Computed values

GGA-PBEsol run on HfZr3O8 [I-42m] finished: ρ_calc = 7.263 g/cm³, nearest-neighbor distance averaged over all atoms = 2.069 Å, a-axis length = 5.063 Å, cell parameter along the c axis = 10.35 Å, average bond length from Zr to its 4 closest atoms = 2.073 Å, average bond length from Hf to its 4 closest atoms = 2.064 Å
GGA-PBEsol run on VNbC2 [C2/m] finished: ρ_calc = 7.019 g/cm³, nearest-neighbor distance averaged over all atoms = 2.104 Å, a-axis length = 13.28 Å, b = 3.043 Å, cell parameter along the c axis = 6.061 Å, cell angle beta (conventional cell) = 103.3 deg
GGA-PBE run on Hf2SnGeO8 [Immm] finished: ρ_calc = 7.825 g/cm³, nearest-neighbor distance averaged over all atoms = 1.995 Å, a-axis length = 6.298 Å, b = 6.728 Å, cell parameter along the c axis = 6.774 Å, average bond length from Sn to its 6 closest atoms = 2.094 Å
GGA-PBE run on monoclinic GaInAlTe₂S₂ [Pm] finished: ρ_calc = 4.448 g/cm³, nearest-neighbor distance averaged over all atoms = 2.529 Å, a-axis length = 7.416 Å, b = 3.992 Å, cell parameter along the c axis = 13.40 Å, cell angle beta (conventional cell) = 92.07 deg
GGA-PBE run on orthorhombic Ag₂Li₂NaF₅ [Imm2] finished: ρ_calc = 4.508 g/cm³, nearest-neighbor distance averaged over all atoms = 2.187 Å, a-axis length = 3.155 Å, b = 4.804 Å, cell parameter along the c axis = 16.89 Å, average bond length from Na to its 6 closest atoms = 2.354 Å
GGA-PBEsol run on rhombohedral YLaB₆C₆ [R3m] finished: ρ_calc = 4.476 g/cm³, nearest-neighbor distance averaged over all atoms = 1.665 Å, a-axis length = 6.133 Å, cell parameter along the c axis = 12.46 Å, average bond length from La to its 6 closest atoms = 2.631 Å, average bond length from Y to its 6 closest atoms = 2.571 Å
GGA-PBE run on cubic AuCo₃ [Pm-3m] finished: ρ_calc = 12.23 g/cm³, nearest-neighbor distance averaged over all atoms = 2.618 Å, a-axis length = 3.702 Å, average bond length from Au to its 12 closest atoms = 2.618 Å, average bond length from Co to its 12 closest atoms = 2.618 Å
GGA-PBE run on trigonal Au₃CuSn₄ [P-3m1] finished: ρ_calc = 10.35 g/cm³, nearest-neighbor distance averaged over all atoms = 2.766 Å, a-axis length = 4.364 Å, cell parameter along the c axis = 10.99 Å, average bond length from Cu to its 8 closest atoms = 2.755 Å, average bond length from Au to its 8 closest atoms = 2.868 Å
GGA-PBE run on Pb4TeS3 [Pm-3m] finished: ρ_calc = 7.411 g/cm³, nearest-neighbor distance averaged over all atoms = 3.089 Å, a-axis length = 6.178 Å, average bond length from S to its 6 closest atoms = 3.089 Å, average bond length from Te to its 6 closest atoms = 3.089 Å
GGA-PBEsol run on cubic InAl₃P₄ [P-43m] finished: ρ_calc = 3.076 g/cm³, nearest-neighbor distance averaged over all atoms = 2.395 Å, a-axis length = 5.567 Å, average bond length from In to its 4 closest atoms = 2.514 Å, average bond length from Al to its 4 closest atoms = 2.378 Å
GGA-PBEsol run on orthorhombic InTlPt₁₀AsP [Pmm2] finished: ρ_calc = 17.60 g/cm³, nearest-neighbor distance averaged over all atoms = 2.548 Å, a-axis length = 3.981 Å, b = 7.063 Å, cell parameter along the c axis = 7.971 Å, average bond length from Tl to its 12 closest atoms = 2.873 Å
r²SCAN run on monoclinic NbTaLu₂O₈ [P2] finished: ρ_calc = 8.758 g/cm³, nearest-neighbor distance averaged over all atoms = 1.967 Å, a-axis length = 5.065 Å, b = 5.385 Å, cell parameter along the c axis = 5.253 Å, cell angle beta (conventional cell) = 95.86 deg
GGA-PBE run on tetragonal GaInZnTe₄ [I-4] finished: ρ_calc = 5.426 g/cm³, nearest-neighbor distance averaged over all atoms = 2.707 Å, a-axis length = 6.108 Å, cell parameter along the c axis = 12.47 Å, average bond length from In to its 4 closest atoms = 2.846 Å, average bond length from Ga to its 4 closest atoms = 2.679 Å
GGA-PBEsol run on rhombohedral Ga₃InCdMgO₈ [R3m] finished: ρ_calc = 6.028 g/cm³, nearest-neighbor distance averaged over all atoms = 2.023 Å, a-axis length = 6.057 Å, cell parameter along the c axis = 15.31 Å, average bond length from Mg to its 4 closest atoms = 2.038 Å, average bond length from Cd to its 4 closest atoms = 2.128 Å
GGA-PBEsol run on orthorhombic Ir₂MoNbSi₂ [Pmc2₁] finished: ρ_calc = 12.16 g/cm³, nearest-neighbor distance averaged over all atoms = 2.443 Å, a-axis length = 3.796 Å, b = 7.174 Å, cell parameter along the c axis = 6.313 Å, average bond length from Nb to its 15 closest atoms = 2.927 Å
r²SCAN run on ScAl4InN6 [C2/m] finished: ρ_calc = 5.063 g/cm³, nearest-neighbor distance averaged over all atoms = 2.034 Å, a-axis length = 9.471 Å, b = 4.325 Å, cell parameter along the c axis = 5.929 Å, cell angle beta (conventional cell) = 108.2 deg
GGA-PBEsol run on AlIn2GaAs4 [P-42m] finished: ρ_calc = 5.119 g/cm³, nearest-neighbor distance averaged over all atoms = 2.512 Å, a-axis length = 5.871 Å, cell parameter along the c axis = 5.892 Å, average bond length from In to its 4 closest atoms = 2.611 Å, average bond length from Al to its 4 closest atoms = 2.478 Å
GGA-PBEsol run on rhombohedral Hg₆Mg₂SeSTe₆ [R3m] finished: ρ_calc = 6.881 g/cm³, nearest-neighbor distance averaged over all atoms = 2.671 Å, a-axis length = 8.959 Å, cell parameter along the c axis = 22.17 Å, average distance between each Mg atom and its closest neighbour = 2.504 Å
GGA-PBE run on tetragonal Pb₂SnSr [P4/mmm] finished: ρ_calc = 8.248 g/cm³, nearest-neighbor distance averaged over all atoms = 3.527 Å, a-axis length = 4.988 Å, cell parameter along the c axis = 5.024 Å, average bond length from Pb to its 12 closest atoms = 3.535 Å, average bond length from Sn to its 12 closest atoms = 3.535 Å
r²SCAN run on VZr2NbO8 [I-4] finished: ρ_calc = 5.788 g/cm³, nearest-neighbor distance averaged over all atoms = 1.954 Å, a-axis length = 5.005 Å, average bond length from Zr to its 8 closest atoms = 2.206 Å
GGA-PBEsol run on triclinic Te₅Se [P1] finished: ρ_calc = 6.552 g/cm³, nearest-neighbor distance averaged over all atoms = 2.796 Å, a-axis length = 4.241 Å, b = 7.177 Å, cell parameter along the c axis = 7.224 Å, average bond length from Te to its 2 closest atoms = 2.854 Å
GGA-PBE run on monoclinic SnSi₄GeC₄ [Cm] finished: ρ_calc = 4.394 g/cm³, nearest-neighbor distance averaged over all atoms = 1.974 Å, a-axis length = 11.22 Å, b = 3.273 Å, cell parameter along the c axis = 8.225 Å, cell angle beta (conventional cell) = 118.4 deg
GGA-PBE run on monoclinic GaAlIn₃N₂As₃ [Cm] finished: ρ_calc = 5.545 g/cm³, nearest-neighbor distance averaged over all atoms = 2.213 Å, a-axis length = 20.29 Å, b = 3.886 Å, cell parameter along the c axis = 5.465 Å, cell angle beta (conventional cell) = 105.3 deg
GGA-PBEsol run on monoclinic MoBaAsPO₈ [Cm] finished: ρ_calc = 4.434 g/cm³, nearest-neighbor distance averaged over all atoms = 1.745 Å, a-axis length = 8.341 Å, b = 5.424 Å, cell parameter along the c axis = 7.753 Å, cell angle beta (conventional cell) = 93.93 deg